Computed values

According to SevenNet-l3i5 (machine-learned potential), YNi₂Rh₃ intermetallic [Cmmm, #65] has an elastic Debye temperature of 348.6 K.
At the PBEsol level, ZnCdNF [P3m1, #156] shows an elastic Debye temperature of 244.9 K.
According to PBEsol, CrAu₃ intermetallic [Pm3̄m, #221] has an elastic Debye temperature of 184.7 K.
At the PET-OMat-S (machine-learned potential) level, Ag3NbO4 [C2/c] (remark: doubtful: it relaxed to a cell whose proportions differ from the given one's by over 8%) shows an elastic Debye temperature of 183.4 K.
At the r²SCAN level, Li₆AsPO₈ [Pm, #6] shows an elastic Debye temperature of 596.9 K.
At the PBEsol level, TaMoC2 [P-6m2] shows an elastic Debye temperature of 606.4 K.
According to PET-OMat-S (machine-learned potential), CuAu-ordered Ga2SbAs [P-4m2] has an elastic Debye temperature of 278.1 K.
At the SevenNet-l3i5 (machine-learned potential) level, the cesium potassium bromide Cs₃KBr₄ [Im3̄m, #229] shows an elastic Debye temperature of 123.7 K.
According to PET-OMat-S (machine-learned potential), the aluminum gallium arsenide AlGa₅As₆ [Cm, #8] has an elastic Debye temperature of 326.9 K.
According to PBEsol, GaIn₃Sb₂P₂ [Cmm2, #35] (remark: doubtful) has an elastic Debye temperature of 246.7 K.
At the PBE level, the titanium tantalum silicide TiTa₂Si₆ [C222, #21] shows an elastic Debye temperature of 581.1 K.
At the MACE-MPA-0 (machine-learned potential) level, the zirconium hafnium nitride ZrHf₃N₄ [C2/m, #12] shows an elastic Debye temperature of 479.2 K.
At the PET-OMAD-S (machine-learned potential) level, PdAuPb₄ intermetallic [I422, #97] shows an elastic Debye temperature of 126.2 K.
At the PET-OMat-S (machine-learned potential) level, the calcium yttrium selenide CaY₂Se₄ [P2/m, #10] shows an elastic Debye temperature of 262.2 K.
According to PBEsol, the scandium aluminum indium oxide ScAl₂InO₆ [R3, #146] has an elastic Debye temperature of 683.1 K.
At the PET-OMAD-S+D3(BJ) (machine-learned potential) level, Sr₂SeS [P4/mmm, #123] shows an elastic Debye temperature of 295.2 K.
According to MACE-MPA-0 (machine-learned potential), Pb₂SnGeSe₄ [P4/mmm, #123] has an elastic Debye temperature of 198.8 K.
According to PBEsol, the tungsten molybdenum carbide WMoC [P3m1, #156] has an elastic Debye temperature of 503.1 K.
According to PET-OMat-S (machine-learned potential), In2Ga2P3As [Amm2] has an elastic Debye temperature of 316.1 K.
At the PET-OMAD-S+D3(BJ) (machine-learned potential) level, Ga2Al3P2As3 [Imm2] shows an elastic Debye temperature of 373.9 K.
At the PBEsol level, Si₃Ge₅ [P4̄3m, #215] shows an elastic Debye temperature of 423.5 K.
At the PBE level, ZrHf3O8 [C222] shows an elastic Debye temperature of 351.0 K.
At the PET-MAD-S 1.6 (machine-learned potential) level, SnSeS [Imma, #74] shows an elastic Debye temperature of 251.5 K.
At the MACE-MPA-0 (machine-learned potential) level, the scandium gallium aluminum nitride ScGa₂AlN₄ [P2/m, #10] shows an elastic Debye temperature of 656.1 K.
According to PBE, In₂PSb [Pmn2₁, #31] (remark: doubtful) has an elastic Debye temperature of 229.6 K.
At the PET-OMat-S (machine-learned potential) level, TiTa2VO8 [P2/m] shows an elastic Debye temperature of 501.0 K.
According to PET-OMat-S (machine-learned potential), Cd₄TeS₃ [Pm3̄m, #221] has an elastic Debye temperature of 256.7 K.
According to MACE-MPA-0 (machine-learned potential), La5YTa2O14 [C2/m] has an elastic Debye temperature of 416.1 K.
According to SevenNet-l3i5 (machine-learned potential), the indium gallium arsenide InGa₄As₅ [Imm2, #44] has an elastic Debye temperature of 267.7 K.
At the PET-OMat-S (machine-learned potential) level, Mn4SbAs3 [P-6m2] shows an elastic Debye temperature of 290.5 K.
According to r²SCAN, Mg₇Zn intermetallic [P6̄m2, #187] has an elastic Debye temperature of 381.0 K.
According to CHGNet 0.3.0 (machine-learned potential), L12 Au₃Pt [Pm3̄m, #221] has an elastic Debye temperature of 99.74 K.